Simulation summary

At the rev-vdW-DF2 level, an ordered monolayer of the amine C4H11N (R-NH2 → RNH2*, R = butyl) on bare Al(111) substrate (4.15 molecules per nm², 2 per cell) (remark: this kind of calculation missed its lab check; such tilts were far too large) shows an average angle between the molecular tails and the surface normal of 10.5 deg.